* OH⁻ attack on Ge(OH)3-Cl in water leading to Ge–Cl cleavage, 3 added explicit waters, c(etchant) = 1 mol/L, along the associative path: ωB97M-V/C-PCM//B3LYP-D4 (remark: this method missed its lab check) complexation free energy at 25 °C (reactant complex minus separated reactants) -34.8 kJ mol⁻¹, G(first intermediate, adduct) − G(separated reactants) at 25 °C -8.5 kJ mol⁻¹, second-intermediate free energy referenced to the free reactants (adduct, 25 °C) -4.5 kJ mol⁻¹, ΔG of the product complex vs. separated reactants (25 °C) -96.5 kJ mol⁻¹
* oxidation of the Ge–Te bond in the GeTe cluster model GeH2(OH)-TeGeH3 by H2O2 in aqueous solution, 1 M etchant, +3 explicit H2O, multi-step oxidation: ωB97M-V/C-PCM//B3LYP-D4 (remark: this method missed its lab check) complexation free energy at 25 °C (reactant complex minus separated reactants) 29.2 kJ mol⁻¹, Gibbs energy of the first intermediate relative to the separated reactants (with the bond whole after the oxidant has split, 25 °C) -66.0 kJ/mol, Gibbs energy of the second intermediate relative to the separated reactants (with the bond whole after the oxidant has split, 25 °C) -102.3 kJ/mol, ΔG‡(TS3) relative to separated reactants (Te–O formation + 2 H transfers, 25 °C) -83.0 kJ mol⁻¹, Gibbs energy of the third intermediate relative to the separated reactants (with the bond whole after the oxidant has split, 25 °C) -109.9 kJ/mol, fourth transition-state free energy with respect to infinitely separated reactants (2 hydrogen transfers, 25 °C) -98.1 kJ mol⁻¹
* aqueous cleavage of the Si-N bond of Si(NH2)3-NHSiH3 (a cluster model of silicon nitride) by HO2⁻ (keeping its O-O bond), 3 added explicit waters, c(etchant) = 1 mol/L, along the associative path: PBE0-D3(BJ)/SMD//B3LYP-D4 (remark: this method missed its lab check) complexation free energy at 25 °C (reactant complex minus separated reactants) 6.2 kJ mol⁻¹, Gibbs energy of activation Δ‡G for TS1 measured from the isolated reactants (formation of the Si-O bond, 25 °C) 42.2 kJ mol⁻¹, G(first intermediate, adduct) − G(separated reactants) at 25 °C 27.7 kJ mol⁻¹, ΔG of TS2 vs. separated reactants (H transfer, 25 °C) 51.5 kJ mol⁻¹, second-intermediate free energy referenced to the free reactants (adduct, 25 °C) 55.6 kJ mol⁻¹, ΔG of the product complex vs. separated reactants (25 °C) -5.5 kJ mol⁻¹
* Ge–Ge bond-breaking reaction of NH4⁺/HF2⁻ with Ge(GeH3)(OH)2-GeH3, a cluster model for germanium, in water, direct reaction with 1 M pre-associated etchant without forming an adduct, 3 extra explicit solvent waters: PBE0-D3(BJ)/SMD//B3LYP-D4 (remark: this method missed its lab check) complexation free energy at 25 °C (reactant complex minus separated reactants) 11.4 kJ mol⁻¹, free energy of activation for step 1 (Ge-Ge bond rupture with Ge-F bond formation) relative to the separate reactants at 25 °C 124.8 kJ mol⁻¹, free energy at 25 °C of the bond-cleaved intermediate with a new group on the centre, relative to the isolated reactants 112.1 kJ mol⁻¹, ΔG of TS2 vs. separated reactants (H transfer, 25 °C) 112.3 kJ mol⁻¹, ΔG of the product complex vs. separated reactants (25 °C) 20.5 kJ mol⁻¹
* aqueous cleavage of the B-O bond of B(OH)2-OPO(OH)2 (a cluster model of borophosphosilicate glass) by HF with H3O⁺, 3 extra explicit H2O, [preassociated etchant] = 1 M, associative mechanism: PBE0-D3(BJ)/SMD//B3LYP-D4 (remark: this method missed its lab check) complexation free energy at 25 °C (reactant complex minus separated reactants) -3.7 kJ mol⁻¹, Gibbs energy of activation Δ‡G for TS1 measured from the isolated reactants (formation of the B-F bond, 25 °C) 33.6 kJ mol⁻¹, Gibbs energy of the addition intermediate at 25 °C measured from the isolated reactants -13.7 kJ mol⁻¹, ΔG of TS2 vs. separated reactants (B–O cleavage, 25 °C) 8.9 kJ mol⁻¹, ΔG of the product complex vs. separated reactants (25 °C) -13.3 kJ mol⁻¹
* the aqueous cleavage of the Sn-O bond of Sn(OH)3-OZn(OH)(H2O)2 (a cluster model of an oxide of In, Ga, Zn or Sn, such as IGZO or ITO) by HF with H3O⁺, 3 further explicit waters, etchant at 1 mol/L, its parts already together, a path on which the metal first binds the new group: r2SCAN-D4/SMD//B3LYP-D4 (remark: this method missed its lab check; includes the metal's uptake of water; the metal may hold too few waters; forms with a further bridge, which can be much lower, were left out) complexation free energy at 25 °C (reactant complex minus separated reactants) -132.9 kJ mol⁻¹, Gibbs energy of activation Δ‡G for TS1 measured from the isolated reactants (formation of the Sn-F bond, 25 °C) -118.2 kJ mol⁻¹, relative Gibbs energy of intermediate 1 (bond intact, new group other than H2O on the metal center, 25 °C, separated reactants = 0) -178.3 kJ mol⁻¹, G(TS2, 2 H transfers) − G(separated reactants) at 25 °C -150.6 kJ mol⁻¹, relative Gibbs energy ΔG of INT2 (bond uncleaved, incoming non-water group bound to the metal, 25 °C, separated reactants as zero) -146.4 kJ mol⁻¹, ΔG of the product complex vs. separated reactants (25 °C) -154.4 kJ mol⁻¹
* the aqueous oxidation of the Si-H bond of Si(OH)F2-H by HO2⁻, 3 further explicit waters, etchant at 1 mol/L, multistep oxidation: ωB97M-V/SMD//B3LYP-D4 (remark: this method missed its lab check) complexation free energy at 25 °C (reactant complex minus separated reactants) -28.2 kJ mol⁻¹, Gibbs energy of the addition intermediate at 25 °C measured from the isolated reactants -44.3 kJ mol⁻¹, ΔG of the product complex vs. separated reactants (25 °C) -496.5 kJ mol⁻¹
* OH⁻-induced splitting of Hf(OH)3-OHf(OH)3 (HfO2 model cluster) at its Hf–O bond under aqueous conditions, 2 additional explicit water molecules, 1 M etchant, hydrolysis: ωB97M-V/SMD//B3LYP-D4 (remark: this method missed its lab check; includes the metal's uptake of water; the metal may hold too few waters; forms with a further bridge, which can be much lower, were left out) complexation free energy at 25 °C (reactant complex minus separated reactants) -123.5 kJ mol⁻¹, free energy barrier to Hf–O bond breaking measured from the isolated reactants at 25 °C -66.3 kJ mol⁻¹, ΔG of the product complex vs. separated reactants (25 °C) -74.7 kJ mol⁻¹
* aqueous hydrolysis of the silicon model compound Si(SiH3)2F-SiH3 at the Si-Si bond, in neat water with 3 additional explicit waters, associative route: LC-ωPBE-D3(BJ)/SMD//B3LYP-D4 (remark: this method missed its lab check) complexation free energy at 25 °C (reactant complex minus separated reactants) 15.9 kJ mol⁻¹, Gibbs energy of the addition intermediate at 25 °C measured from the isolated reactants 71.7 kJ mol⁻¹, ΔG(25 °C) for separated reactants → TS2 (2 H transfers accompanying Si–Si cleavage) 113.8 kJ mol⁻¹, ΔG of the product complex vs. separated reactants (25 °C) -64.3 kJ mol⁻¹
* aqueous Si-Si bond oxidation reaction Si(SiH3)F2-SiH3 + Cl2 (cluster model of silicon), 1 M etchant, +3 explicit H2O, multi-step oxidation: ωB97M-V/C-PCM//B3LYP-D4 (remark: this method missed its lab check) complexation free energy at 25 °C (reactant complex minus separated reactants) 27.6 kJ mol⁻¹, ΔG‡(TS1) vs. separated reactants (Si–O formation + H transfer, 25 °C) 64.7 kJ mol⁻¹, Gibbs energy of the addition intermediate at 25 °C measured from the isolated reactants 50.2 kJ mol⁻¹, ΔG‡ of TS2 measured from the separated reactants at 25 °C (Si–Cl formation with Si–Si and Cl–Cl scission) 77.6 kJ mol⁻¹, ΔG of the product complex vs. separated reactants (25 °C) -390.5 kJ mol⁻¹
* aqueous-phase hydrolysis of the Si-O linkage by H3O⁺ in the Si(OH)2F-OSiH3 cluster representing SiO2, 2 added explicit waters, c(etchant) = 1 mol/L, along the associative path: DLPNO-CCSD(T)/CBS//B3LYP-D4 plus ωB97M-V/SMD solvation (remark: this method missed its lab check; probably too high, as the hydronium must stay beside the bond) complexation free energy at 25 °C (reactant complex minus separated reactants) 26.8 kJ mol⁻¹, ΔG‡(TS1) vs. separated reactants (Si–O formation + H transfer, 25 °C) 83.1 kJ mol⁻¹, G(first intermediate, adduct) − G(separated reactants) at 25 °C 81.9 kJ mol⁻¹, second-intermediate free energy referenced to the free reactants (adduct, 25 °C) 81.7 kJ mol⁻¹, ΔG‡ for Si-O bond cleavage via TS3 measured from the separated reactants at 25 °C 81.0 kJ mol⁻¹, ΔG of the product complex vs. separated reactants (25 °C) 49.8 kJ mol⁻¹
* OH⁻-mediated cleavage of the Si–O bond of SiF2-O in cyclic SiF2O(SiH2O)2, a molecular model of strained SiO2, in water, 3 added explicit waters, c(etchant) = 1 mol/L, along the associative path: ωB97M-V/SMD//B3LYP-D4 (remark: this method missed its lab check) complexation free energy at 25 °C (reactant complex minus separated reactants) 26.3 kJ mol⁻¹, ΔG‡(TS1) vs. separated reactants (Si–O formation + H transfer, 25 °C) 28.1 kJ mol⁻¹, Gibbs energy of the addition intermediate at 25 °C measured from the isolated reactants -56.4 kJ mol⁻¹, ΔG of TS2 vs. separated reactants (Si–O cleavage, 25 °C) -19.2 kJ mol⁻¹, ΔG of the product complex vs. separated reactants (25 °C) -72.8 kJ mol⁻¹
* the aqueous cleavage of the Si-O bond of SiF3-OSi(OH)2F (a cluster model of SiO2) by HF with H3O⁺, 3 further explicit waters, etchant at 1 mol/L, its parts already together, associative path: r2SCAN-D4/SMD//B3LYP-D4 (remark: this method missed its lab check) complexation free energy at 25 °C (reactant complex minus separated reactants) 20.8 kJ mol⁻¹, ΔG‡(TS1) vs. separated reactants (Si–F formation + H transfer, 25 °C) 38.5 kJ mol⁻¹, G(first intermediate, adduct) − G(separated reactants) at 25 °C 18.4 kJ mol⁻¹, ΔG of TS2 vs. separated reactants (Si–O formation, 25 °C) 42.5 kJ mol⁻¹, second-intermediate free energy referenced to the free reactants (adduct, 25 °C) 34.8 kJ mol⁻¹, relative free energy ΔG of the adduct INT3 at 25 °C with the separated reactants as reference 29.2 kJ mol⁻¹
* Si–O bond-breaking reaction in aqueous HF etching of As-doped oxide, modeled by the Si(OH)3-OAs(OH)2 cluster, 3 added explicit waters, c(etchant) = 1 mol/L, along the associative path: ωB97M-V/C-PCM//B3LYP-D4 (remark: this method missed its lab check) complexation free energy at 25 °C (reactant complex minus separated reactants) 17.6 kJ mol⁻¹, Gibbs energy of activation Δ‡G for TS1 measured from the isolated reactants (formation of the Si-F bond, 25 °C) 49.0 kJ mol⁻¹, Gibbs energy of the addition intermediate at 25 °C measured from the isolated reactants 32.3 kJ mol⁻¹, G_rel of transition state 2 (H transfer and Si–O bond rupture, 25 °C, zero at the isolated reactants) 40.7 kJ mol⁻¹, ΔG of the product complex vs. separated reactants (25 °C) -2.1 kJ mol⁻¹
* Hf-O bond scission in Hf(OH)3-OSi(OH)3 (Hf silicate cluster model) by aqueous HF in the presence of H3O⁺, 1 M pre-complexed etchant, +3 explicit H2O, new metal-ligand bond forms first: LC-ωPBE-D3(BJ)/SMD//B3LYP-D4 (remark: this method missed its lab check; includes the metal's uptake of water; the metal may hold too few waters; forms with a further bridge, which can be much lower, were left out) complexation free energy at 25 °C (reactant complex minus separated reactants) -85.0 kJ mol⁻¹, Gibbs energy of activation Δ‡G for TS1 measured from the isolated reactants (formation of the Hf-F bond, 25 °C) -52.3 kJ mol⁻¹, relative Gibbs energy of intermediate 1 (bond intact, new group other than H2O on the metal center, 25 °C, separated reactants = 0) -127.0 kJ mol⁻¹, ΔG of TS2 vs. separated reactants (H transfer, 25 °C) -84.9 kJ mol⁻¹, relative Gibbs energy ΔG of INT2 (bond uncleaved, incoming non-water group bound to the metal, 25 °C, separated reactants as zero) -88.6 kJ mol⁻¹, ΔG‡ for Hf-O bond cleavage via TS3 measured from the separated reactants at 25 °C -61.4 kJ mol⁻¹
* reaction of the F⁻ anion with SiF3–OSiH3 (model compound for SiO2) that cleaves the Si–O linkage in water, 3 added explicit waters, c(etchant) = 1 mol/L, along the associative path: DLPNO-CCSD(T)/CBS//B3LYP-D4 plus ωB97M-V/SMD solvation (remark: this method missed its lab check) complexation free energy at 25 °C (reactant complex minus separated reactants) 52.8 kJ mol⁻¹, G(first intermediate, adduct) − G(separated reactants) at 25 °C -27.1 kJ mol⁻¹, ΔG of TS2 vs. separated reactants (Si–O formation, 25 °C) -6.6 kJ mol⁻¹, second-intermediate free energy referenced to the free reactants (adduct, 25 °C) -17.6 kJ mol⁻¹, G(TS3, 3 H transfers) − ΣG(isolated reactants) at 25 °C 29.0 kJ mol⁻¹, relative free energy ΔG of the adduct INT3 at 25 °C with the separated reactants as reference 6.1 kJ mol⁻¹
* reaction in which HO2⁻ in water oxidizes the silicon–silicon bond of the Si model cluster SiH(OH)2-SiH3, 1 M etchant, +3 explicit H2O, multi-step oxidation: LC-ωPBE-D3(BJ)/SMD//B3LYP-D4 (remark: this method missed its lab check) complexation free energy at 25 °C (reactant complex minus separated reactants) -12.5 kJ mol⁻¹, Gibbs energy of activation Δ‡G for TS1 measured from the isolated reactants (formation of the Si-O bond, 25 °C) 20.5 kJ mol⁻¹, Gibbs energy of the addition intermediate at 25 °C measured from the isolated reactants 4.1 kJ mol⁻¹, Gibbs free energy of TS2 (Si–O formation, Si–Si and O–O cleavage, H transfer) relative to the separated reactants at 25 °C 38.6 kJ mol⁻¹, ΔG of the product complex vs. separated reactants (25 °C) -543.4 kJ mol⁻¹
* aqueous Si(OH)2O(SiH2O) + HF ring-opening reaction (Si–O scission at Si(OH)2-O, cluster model of strained SiO2), 3 added explicit waters, c(etchant) = 1 mol/L, along the associative path: DLPNO-CCSD(T)/CBS//B3LYP-D4 plus ωB97M-V/SMD solvation (remark: this method missed its lab check) complexation free energy at 25 °C (reactant complex minus separated reactants) 19.8 kJ mol⁻¹, Gibbs energy of activation Δ‡G for TS1 measured from the isolated reactants (formation of the Si-F bond, 25 °C) 36.7 kJ mol⁻¹, Gibbs energy of the addition intermediate at 25 °C measured from the isolated reactants -13.3 kJ mol⁻¹, ΔG of the product complex vs. separated reactants (25 °C) -107.1 kJ mol⁻¹
* aqueous-phase Si–N bond breaking by H3PO4 in silicon nitride modeled by the Si(NH2)F2-NH2 cluster, 3 added explicit waters, c(etchant) = 1 mol/L, along the associative path: PBE0-D3(BJ)/SMD//B3LYP-D4 (remark: this method missed its lab check) complexation free energy at 25 °C (reactant complex minus separated reactants) 10.4 kJ mol⁻¹, ΔG‡(TS1) vs. separated reactants (Si–O formation + H transfer, 25 °C) 17.5 kJ mol⁻¹, G(first intermediate, adduct) − G(separated reactants) at 25 °C 19.7 kJ mol⁻¹, second-intermediate free energy referenced to the free reactants (adduct, 25 °C) -36.7 kJ mol⁻¹, relative free energy ΔG of the adduct INT3 at 25 °C with the separated reactants as reference -37.6 kJ mol⁻¹, G_rel of the 3rd TS (H transfer, T = 25 °C, zero at separated reactants) -27.8 kJ mol⁻¹
* aqueous cleavage of the Si-H bond of Si(OSiH3)2(SiH3)-H (a cluster model of silicon's native oxide) by F⁻, 3 added explicit waters, c(etchant) = 1 mol/L, along the associative path: PBE0-D3(BJ)/SMD//B3LYP-D4 (remark: this method missed its lab check) complexation free energy at 25 °C (reactant complex minus separated reactants) 31.2 kJ mol⁻¹, Gibbs energy of the addition intermediate at 25 °C measured from the isolated reactants 29.0 kJ mol⁻¹, Gibbs free energy ΔG at 25 °C of the second transition state, in which the Si–H bond breaks and hydrogen is transferred, referenced to infinitely separated reactants 65.1 kJ mol⁻¹, ΔG of the product complex vs. separated reactants (25 °C) -47.3 kJ mol⁻¹
* Si–O bond cleavage in Si(OH)2F-OSiH3 (a cluster model of SiO2) by H3PO4 in aqueous solution, 3 added explicit waters, c(etchant) = 1 mol/L, along the associative path: ωB97M-V/C-PCM//B3LYP-D4 (remark: this method missed its lab check) complexation free energy at 25 °C (reactant complex minus separated reactants) 13.5 kJ mol⁻¹, Gibbs energy of activation Δ‡G for TS1 measured from the isolated reactants (formation of the Si-O bond, 25 °C) 30.9 kJ mol⁻¹, Gibbs energy of the addition intermediate at 25 °C measured from the isolated reactants 34.0 kJ mol⁻¹, G_rel of transition state 2 (H transfer and Si–O bond rupture, 25 °C, zero at the isolated reactants) 73.3 kJ mol⁻¹, ΔG of the product complex vs. separated reactants (25 °C) 22.7 kJ mol⁻¹
* Ta–O bond cleavage in TaO(OH)2-OTaO(OH)2 (a cluster model of Ta2O5) by HCl in aqueous solution, 1 M pre-complexed etchant, +3 explicit H2O, new metal-ligand bond forms first: ωB97M-V/SMD//B3LYP-D4 (remark: this method missed its lab check; includes the metal's uptake of water; the metal may hold too few waters; forms with a further bridge, which can be much lower, were left out) complexation free energy at 25 °C (reactant complex minus separated reactants) -92.5 kJ mol⁻¹, Gibbs energy of activation Δ‡G for TS1 measured from the isolated reactants (formation of the Ta-Cl bond, 25 °C) -57.1 kJ mol⁻¹, free energy at 25 °C of the intermediate with the bond unbroken and a new non-aqua ligand on the metal centre, relative to the isolated reactants -91.2 kJ mol⁻¹, ΔG of the product complex vs. separated reactants (25 °C) -67.6 kJ mol⁻¹
* Si(NH2)F2-N(SiH3)2 + H2O reaction in aqueous solution (Si–N cleavage, silicon nitride cluster model), in neat water with 3 additional explicit waters, associative route: PBE0-D3(BJ)/SMD//B3LYP-D4 (remark: this method missed its lab check) complexation free energy at 25 °C (reactant complex minus separated reactants) 18.5 kJ mol⁻¹, Gibbs energy of activation Δ‡G for TS1 measured from the isolated reactants (formation of the Si-O bond, 25 °C) 35.9 kJ mol⁻¹, G(first intermediate, adduct) − G(separated reactants) at 25 °C 24.6 kJ mol⁻¹, G(TS2, 3 H transfers) − G(separated reactants) at 25 °C 24.2 kJ mol⁻¹, second-intermediate free energy referenced to the free reactants (adduct, 25 °C) -19.5 kJ mol⁻¹, G_rel of the 3rd TS (Si-O bond-forming step, T = 25 °C, zero at separated reactants) 0.3 kJ mol⁻¹
* the aqueous cleavage of the Si-H bond of Si(OH)2F-H by OH⁻, 3 further explicit waters, etchant at 1 mol/L, associative path: ωB97M-V/SMD//B3LYP-D4 (remark: this method missed its lab check) complexation free energy at 25 °C (reactant complex minus separated reactants) -21.2 kJ mol⁻¹, Gibbs energy of activation Δ‡G for TS1 measured from the isolated reactants (formation of the Si-O bond, 25 °C) 25.4 kJ mol⁻¹, G(first intermediate, adduct) − G(separated reactants) at 25 °C -20.1 kJ mol⁻¹, ΔG of TS2 vs. separated reactants (Si–H cleavage, 25 °C) 24.6 kJ mol⁻¹, Gibbs free energy change at 25 °C from the separated reactants to the second intermediate, with the bond broken and a new group bonded to the central atom 2.6 kJ mol⁻¹, ΔG of the product complex vs. separated reactants (25 °C) -107.1 kJ mol⁻¹
* HF-assisted hydrolysis of the Si–Si bond in the silicon cluster model Si(OH)3-SiH3 in aqueous solution, 3 added explicit waters, c(etchant) = 1 mol/L, along the associative path: LC-ωPBE-D3(BJ)/SMD//B3LYP-D4 (remark: this method missed its lab check) complexation free energy at 25 °C (reactant complex minus separated reactants) 23.7 kJ mol⁻¹, Gibbs energy of the addition intermediate at 25 °C measured from the isolated reactants 69.8 kJ mol⁻¹, ΔG(25 °C) for separated reactants → TS2 (5 H transfers accompanying Si–Si cleavage) 120.0 kJ mol⁻¹, ΔG of the product complex vs. separated reactants (25 °C) -80.1 kJ mol⁻¹
* the aqueous cleavage of the Si-O bond of SiF3-OSi(CH3)3 (a cluster model of a silylated oxide or low-k film) by acid hydrolysis with H3O⁺, 3 further explicit waters, etchant at 1 mol/L, associative path: r2SCAN-D4/SMD//B3LYP-D4 (remark: this method missed its lab check) complexation free energy at 25 °C (reactant complex minus separated reactants) 36.6 kJ mol⁻¹, G(first intermediate, adduct) − G(separated reactants) at 25 °C 52.5 kJ mol⁻¹, ΔG of TS2 vs. separated reactants (H transfer, 25 °C) 70.5 kJ mol⁻¹, second-intermediate free energy referenced to the free reactants (adduct, 25 °C) 59.0 kJ mol⁻¹, G_rel of the 3rd TS (H transfer, T = 25 °C, zero at separated reactants) 57.7 kJ mol⁻¹, ΔG of the product complex vs. separated reactants (25 °C) 52.4 kJ mol⁻¹
* Si–Si bond cleavage in the silicon cluster model Si(SiH3)2(OH)-SiH3 by HF with HCl in aqueous solution, 3 extra explicit H2O, [preassociated etchant] = 1 M, associative mechanism: r2SCAN-D4/SMD//B3LYP-D4 (remark: this method missed its lab check) complexation free energy at 25 °C (reactant complex minus separated reactants) 14.2 kJ mol⁻¹, G(TS1) − ΣG(isolated reactants) at 25 °C (Si–F bond formation and 2 H transfers) 71.1 kJ mol⁻¹, Gibbs energy of the addition intermediate at 25 °C measured from the isolated reactants 65.1 kJ mol⁻¹, ΔG(25 °C) for separated reactants → TS2 (2 H transfers accompanying Si–Si cleavage) 120.3 kJ mol⁻¹, ΔG of the product complex vs. separated reactants (25 °C) -73.5 kJ mol⁻¹
* the aqueous cleavage of the In-N bond of In(OH)F(H2O)-NHIn(OH)2(H2O) (a cluster model of InN) by HF, 3 further explicit waters, etchant at 1 mol/L, a path on which the metal first binds the new group: ωB97M-V/C-PCM//B3LYP-D4 (remark: this method missed its lab check; includes the metal's uptake of water; the metal may hold too few waters; forms with a further bridge, which can be much lower, were left out) complexation free energy at 25 °C (reactant complex minus separated reactants) -73.9 kJ mol⁻¹, ΔG‡ of the first step (concerted In–F formation and In–O cleavage) measured from the separated reactants at 25 °C -41.9 kJ mol⁻¹, free energy at 25 °C of the intermediate with the bond unbroken and a new non-aqua ligand on the metal centre, relative to the isolated reactants -84.3 kJ mol⁻¹, G_rel of transition state 2 (H transfer and In–N bond rupture, 25 °C, zero at the isolated reactants) -28.4 kJ mol⁻¹, ΔG of the product complex vs. separated reactants (25 °C) -89.7 kJ mol⁻¹
* aqueous hydrolysis of the silicon model compound Si(SiH3)(OH)F-SiH3 at the Si-Si bond, in neat water with 3 additional explicit waters, associative route: DLPNO-CCSD(T)/CBS//B3LYP-D4 plus ωB97M-V/SMD solvation (remark: this method missed its lab check) complexation free energy at 25 °C (reactant complex minus separated reactants) 15.7 kJ mol⁻¹, G(TS1) − ΣG(isolated reactants) at 25 °C (Si–O bond formation and 2 H transfers) 74.7 kJ mol⁻¹, Gibbs energy of the addition intermediate at 25 °C measured from the isolated reactants 72.4 kJ mol⁻¹, ΔG(25 °C) for separated reactants → TS2 (3 H transfers accompanying Si–Si cleavage) 95.3 kJ mol⁻¹, ΔG of the product complex vs. separated reactants (25 °C) -103.6 kJ mol⁻¹
* the aqueous cleavage of the Si-C bond of Si(OH)3-CH2OH (a cluster model of a low-k film, as made or after a plasma) by HF2⁻, 3 further explicit waters, etchant at 1 mol/L, associative path: PBE0-D3(BJ)/SMD//B3LYP-D4 (remark: this method missed its lab check) complexation free energy at 25 °C (reactant complex minus separated reactants) 12.3 kJ mol⁻¹, Gibbs energy of activation Δ‡G for TS1 measured from the isolated reactants (formation of the Si-F bond, 25 °C) 48.9 kJ mol⁻¹, Gibbs energy of the addition intermediate at 25 °C measured from the isolated reactants 25.9 kJ mol⁻¹, Gibbs free energy of TS2 (Si–C bond cleavage with H transfer) relative to the separated reactants at 25 °C 139.7 kJ mol⁻¹, ΔG of the product complex vs. separated reactants (25 °C) -112.1 kJ mol⁻¹
* Si–O scission (cluster: Si(CH3)2(OH)-OSiH3, model for: low-k OSG, etchant: H3PO4, solvent: water), adduct-free direct pathway, 1 M etchant, 3 added explicit waters: PBE0-D3(BJ)/SMD//B3LYP-D4 (remark: this method missed its lab check) complexation free energy at 25 °C (reactant complex minus separated reactants) 12.5 kJ mol⁻¹, free energy of activation (ΔG‡) measured from the separate reactants for replacing one Si-O bond by a new Si-O bond with 2 hydrogen transfers at 25 °C 93.4 kJ mol⁻¹, ΔG of the product complex vs. separated reactants (25 °C) 10.7 kJ mol⁻¹
* the aqueous cleavage of the B-O bond of [B(OH)F2-OSiH3]⁻ (a cluster model of borosilicate glass) by HF with H3O⁺, 3 further explicit waters, etchant at 1 mol/L, its parts already together, dissociative path: r2SCAN-D4/SMD//B3LYP-D4 (remark: this method missed its lab check) complexation free energy at 25 °C (reactant complex minus separated reactants) -10.3 kJ mol⁻¹, Gibbs energy of the first transition state relative to the separated reactants (B-O breaks and 2 H transfers, 25 °C) 37.2 kJ/mol, G(intermediate) − G(separated reactants) at 25 °C (bond cleaved, no new bond in its place) 32.2 kJ mol⁻¹, ΔG of the product complex vs. separated reactants (25 °C) -19.4 kJ mol⁻¹